Simulation summary

Q: What does hybrid DFT (HSE06) give for Hf₂MnFeRu₄ [#139]?
A: The total magnetic moment per atom is 0.98 μ_B/atom.

Task: estimate the DFT (PBEsol) result for RuPt₄ [#87].
Answer: volume 14.7 Å³/atom

Q: What does DFT (PBEsol) give for InAsS [#11] (+1.6% axial strain in the [100] direction)?
A: The E_strain is 1.031 meV per atom and the uniaxial stress (+ tensile, − compressive) is 0.986 GPa.

Task: estimate the optB86b-vdW result for FeTe [#194].
Answer: near-Fermi-level density of states (DOS, window half-width ≈ 0.2 eV) 0.951 states/eV per atom, average Fermi velocity 2.909 10⁵ m/s, spin polarization near the Fermi level -19.53 % and maximum site-projected spin moment 1.640 μ_B
Experiment gives FeTe (P4/nmm) an ordered moment of 2 μB (for Fe, approximate value, slight excess Fe, neutron diffraction).

Q: What does TPSS give for In2AlGaN3Sb [Cm] (remark: doubtful)?
A: The near-Fermi-level density of states (DOS, window half-width ≈ 0.2 eV) is 0.243 states/eV per atom.

Q: What does DFT (r2SCAN) give for NbPtSi₂ [#129] (lattice parameters set to NbNiSi₂ values)?
A: The lowest optical phonon frequency at Γ (imaginary shown as negative) is 47.24 cm-1.

Q: What does WC give for Ti₄Co₃Cu [#47] (remark: doubtful: the result may owe much to the strain of another method's geometry)?
A: The maximum site-projected spin moment is 0.719 μ_B.

Task: estimate the DFT (r2SCAN) result for Li4S3OH4 [Pm].
Answer: formation energy -1.05 eV atom⁻¹